DFT results

Q: What does hybrid DFT (HSE06) give for Sc$_{2}$CoAl$_{3}$ in P6$_{3}$/mmc?
A: The density of states within about 0.4 eV of the Fermi energy is 0.359 states/eV per atom.

Task: estimate the PET-OMAD-S (machine-learned potential) result for MgHfSn2 in R-3m.
Answer: mean atomic volume 22 Å3/atom

Task: estimate the hybrid DFT (HSE06) result for the (100) surface of Ba4SbTe2Cl in I4/mmm (3.4 Å film).
Answer: average nearest-neighbour interatomic distance 3.348 angstrom, film thickness t from the outermost nuclear positions 0.000 angstrom and minimum interatomic distance 3.274 angstrom

Task: estimate the hybrid DFT (HSE06) result for MgY$_{8}$S$_{4}$ in C2/m.
Answer: density of states within about 0.4 eV of the Fermi energy 0.576 states/eV per atom

Task: estimate the DFT-PBEsol result for Cu4Al3 in R3m (remark: doubtful).
Answer: density of states within about 0.4 eV of the Fermi energy 0.275 states/eV per atom

Task: estimate the HISS result for a (010)-oriented surface of CaTiF$_{6}$ (calcium hexafluorotitanate) in C2/m (11.6 Å film).
Answer: ionization potential (IP) 11.2 eV

Q: What does hybrid DFT (HSE06) give for the neutral Cu interstitial in SrSiV$_{2}$O$_{8}$ in P$\bar{3}$ (36-atom cell, from the pure elements) (remark: doubtful: it includes the strain energy of another functional's geometry)?
A: The defect formation energy is 2.6 eV.

When Al2Te3 (phase not stated) is measured, the formation enthalpy is -319 kJ/mol, or -0.6612 eV/atom.
Task: estimate the r2SCAN+D4 result for Al$_{2}$Te$_{3}$ (aluminium telluride) in I4$_{1}$md (remark: doubtful: it includes the strain energy of another functional's geometry).
Answer: ΔH$_{f}$ -0.5 eV atom⁻¹

Q: What does DFT-PBEsol give for V$_{2}$Fe$_{4}$Ni$_{3}$Pt$_{3}$ in I4/mmm?
A: The ΔH$_{f}$ is -0.2 eV atom⁻¹.

Task: estimate the DFT (LDA) result for a two-dimensional (2D) nanosheet of CaPS$_{3}$ in R$\bar{3}$ (1 layer).
Answer: theoretical band gap 2.7 eV

Task: estimate the DFT (LDA) result for Cd substituting for Ga (3-fold site) in Ba2Sr3InGa5 in P-6m2 (1 in 20).
Answer: density of states within about 0.4 eV of the Fermi energy 0.566 states/eV per atom

Q: What does SevenNet-l3i5 (machine-learned potential) give for HfZrNiGeSi in Cm?
A: The mean atomic volume is 16 Å3/atom.

Q: What does r2SCAN+rVV10 give for Cd substituting for Ag (site 2 of 2) in Ag2La4HgSn in Pmmm (25% Cd)?
A: The density of states within about 0.4 eV of the Fermi energy is 0.940 states/eV per atom.

Task: estimate the DFT (r2SCAN) result for HfTi$_{4}$N$_{5}$ in Immm.
Answer: unit-cell edge length a 3.045 angstrom, b 4.308 angstrom, c 15.22 angstrom, ρ$_{calc}$ 7.316 g/cm^3, average nearest-neighbour interatomic distance 2.128 angstrom and minimum interatomic distance 2.110 angstrom

Q: What does PBEsol+D3(BJ) give for a neutral Zn monovacancy in RbLiZnSe$_{2}$ in I$\bar{4}$m2 (25-atom cell) (remark: doubtful: the moment doesn't fit the electron count, so bands are partly filled on this k-mesh)?
A: The total magnetic moment per cell is 1.781 μ_B and the maximum local spin moment is 0.220 μ_B.

Q: What does DFT-PBEsol give for a neutral Si-on-Pt antisite (site 2 of 2) in Pt$_{2}$GeSi in P2$_{1}$/m (32-atom cell)?
A: The density of states within about 0.4 eV of the Fermi energy is 0.287 states/eV per atom.